DFT results

Compound; Symmetry; System; Theory; Result
MoWTaAg; Pmmm; -; HSEsol; volume 16.1 Å³ per atom
HfFe5; P2/m; -; PET-OMat-S (machine-learned potential); volume 12.8 Å³ per atom
Zr2SiAsTe2; P-4m2; -; r2SCAN+D3(BJ); volume 23.1 Å³ per atom
Zn7S2Te5; R3m; -; PET-MAD-S 1.6 (machine-learned potential); "elastic constant C44 23.80 GPa; Poisson's ratio (Hill average) 0.284; longitudinal speed of sound in a polycrystal 4.067 km/s; transverse speed of sound in a polycrystal 2.232 km/s; elastic Debye temperature 250.4 K"
lead disulfide (PbS2); I4/mcm; -; PET-OMat-S (machine-learned potential); energy of formation -0.32 eV per atom
InAgMg2Se4; I-42m; (100) plane strained biaxially by -1.5%; PET-OMat-S (machine-learned potential); "energy relative to the unstrained cell 1.655 meV/atom; mean in-plane stress, positive in tension -0.651 GPa"
Al5P3As2; Imm2; -; GFN1-xTB (tight binding); bulk modulus 69 GPa
PdTa8; I4/mmm; -; DFT-PBEsol; volume 17.3 Å³ per atom